First-principles data

When an O atom (bonded to 3 In and 1 Ga; 2.97 Å from the defect) at an O vacancy (charge 0; the missing O was bonded to 3 In and 1 Zn; nearest metals In at 1.3 Å, In at 2.1 Å, Zn at 2.2 Å, In at 2.9 Å and Ga at 3.0 Å) in am-InGaZnO4 is calculated with DFT (r2SCAN) (remark: such values missed their lab check; a learned potential made the glass), the C_Q (e²qQ/h) of ¹⁷O is 3.21 MHz and the electric-field-gradient (EFG) asymmetry η is 0.84.